First-principles data

We ran derived from diffusion Monte Carlo on cohesion (with LDA's fixed nodes) and from the RPA on formation and cohesion (on r²SCAN's orbitals) on silicon tetrafluoride (space group No. 217) and found that its cohesive energy missed by the RPA is 0.32 eV/atom. We ran derived from diffusion Monte Carlo on cohesion (with LDA's fixed nodes) and from the RPA on formation and cohesion (on r²SCAN's orbitals) on rhombohedral Al4C3 (space group R-3m) and found that its cohesive energy missed by the RPA is 0.33 eV/atom. We ran derived from diffusion Monte Carlo on cohesion (with LDA's fixed nodes) and from the RPA on formation and cohesion (on r²SCAN's orbitals) on SiB2CS2 (space group No. 160) and found that its cohesive energy missed by the RPA is 0.32 eV/atom. We ran derived from diffusion Monte Carlo on cohesion (with LDA's fixed nodes) and from the RPA on formation and cohesion (on r²SCAN's orbitals) on alpha-B2O3 (space group P3121) and found that its cohesive energy missed by the RPA is 0.44 eV/atom. We ran derived from diffusion Monte Carlo on cohesion (with LDA's fixed nodes) and from the RPA on formation and cohesion (on r²SCAN's orbitals) on calcium selenide (space group No. 194) and found that its cohesive energy missed by the RPA is 0.32 eV/atom. When AlAsS3 (space group C2/m) is calculated with derived from diffusion Monte Carlo on cohesion (with LDA's fixed nodes) and from the RPA on formation and cohesion (on r²SCAN's orbitals), the cohesive energy missed by the RPA is 0.10 eV/atom. When silicon disulfide (space group No. 14) is calculated with derived from diffusion Monte Carlo on cohesion (with LDA's fixed nodes) and from the RPA on formation and cohesion (on r²SCAN's orbitals), the cohesive energy missed by the RPA is 0.20 eV/atom. We ran derived from diffusion Monte Carlo on cohesion (with LDA's fixed nodes) and from the RPA on formation and cohesion (on r²SCAN's orbitals) on chalcopyrite beryllium silicon nitride and found that its cohesive energy missed by the RPA is 0.17 eV/atom.